DFT results

Task: estimate the DFT (PBEsol) result for the (100) surface of orthorhombic PdPt₂Ta (space group #59) (film 13.6 angstroms in thickness).
Answer: density of electronic states g(E) within roughly 0.2 eV on either side of the Fermi level 0.443 states/eV per atom